Calculated properties

| Compound | Space group | Method | Result |
|---|---|---|---|
| Sc<sub>2</sub>CrFe<sub>3</sub> | P6<sub>3</sub>/mmc | r2SCAN | magnetic moment per atom 0.47 μ_B/atom |
| SnOS | P2/m | r2SCAN+rVV10 | enthalpy of formation -1.17 eV per atom |